Computed values

Cu at the Σ11 (332)[1-10] symmetric tilt grain boundary in bcc Mo, one solute atom per 0.93 nm²
functional: r²SCAN
remark: this method missed its lab check
segregation energy at the most stable site, relative to a substitutional site in bulk Mo (negative = favorable segregation): -1.10 eV